{"formula": "GaAl3As4", "sg": "Amm2", "case": "neutral Ga interstitial, 64-atom cell, from the pure elements", "xc": "r²SCAN+D3(BJ)", "remark": "doubtful: it includes the strain energy of another functional's geometry", "defect formation energy [eV]": 3.08}
{"formula": "NbSi3C4", "sg": "P3m1", "case": "B substituting for C (site 2 of 4), 1 in 16", "xc": "BLYP", "remark": "doubtful: it includes the strain energy of another functional's geometry", "substitution energy [eV]": 0.73}
{"formula": "CuNi3", "case": "(111) film, about 8 Å thick", "xc": "AM05", "work function [eV]": 5.10}
{"formula": "(110) fct iron platinum surface", "case": "thickness t = 7.6 Å", "xc": "LDA", "density of states within about 0.2 eV of the Fermi level [states/eV per atom]": 1.167, "largest spin moment on one atom [μB]": 2.989}
{"formula": "(100) ordered GaP0.8Sb0.2 surface", "sg": "Imm2", "case": "thickness t = 4.0 Å", "xc": "HSE06@PBE", "calculated band gap [eV]": 2.37}
{"formula": "TaW2MoN4", "sg": "P3m1", "xc": "PET-MAD-S 1.6 (machine-learned potential)", "shear modulus (Hill average) [GPa]": 171.2, "Young's modulus (Hill average) [GPa]": 430.7, "elastic constant C11 [GPa]": 504.2, "elastic constant C12 [GPa]": 195.1, "elastic constant C13 [GPa]": 171.3, "elastic constant C33 [GPa]": 582.8}
{"formula": "FePt2Ni", "sg": "P4/mmm", "xc": "PBE", "net moment [μB/atom]": 1.05}
{"formula": "TaNbW2C4", "sg": "P3m1", "case": "neutral Nb-on-Ta antisite, 32-atom cell, from the pure elements", "xc": "MACE-MPA-0 (machine-learned potential)", "defect formation energy [eV]": 0.23}
{"formula": "Sc5AlN6", "sg": "P2/m", "case": "neutral vacant Sc site (VSc) (site 2 of 3), 24-atom cell, μi = μi(pure element)", "xc": "PBEsol", "remark": "doubtful", "defect formation energy [eV]": 9.95}
{"formula": "InAu2Bi", "sg": "P-6m2", "case": "Ag-on-In substitution (AgIn), 25% Ag-doped", "xc": "r2SCAN", "lattice constant a [Å]": 4.416, "lattice constant c [Å]": 5.657, "mean distance from the doped site to its 6 nearest neighbours [Å]": 2.906, "change in volume per atom [%]": -1.254}
{"formula": "ordered Nb0.25Ta0.75O2", "sg": "C2/m", "xc": "PBEsol", "energy of formation [eV/atom]": -2.68}
{"formula": "Sc4Se3Te3", "sg": "P2/m", "case": "sheet, 1 layer", "xc": "PBE+D3(BJ)", "cleavage energy [J/m2]": 0.41}